Simulation summary

Q: What does ωB97X-D3(BJ) give for a reaction intermediate of WBr₅ + AlCl₃ → WBr₄Cl + AlBrCl₂ (ligand exchange, gas phase) (doublet, with both the old and the new bonds)?
A: The length of the W–Br bond that is cleaved in the reaction is 2.67 angstrom, the Mayer bond index of the W-Br bond that the reaction cleaves is 0.55, the length of the Al–Cl bond that is cleaved in the reaction is 2.22 angstrom, the Mayer bond index of the Al-Cl bond that the reaction cleaves is 0.76, the W-Cl bond distance (bond that forms during the reaction) is 2.55 angstrom and the Mayer bond index of the W-Cl bond that the reaction creates is 0.51.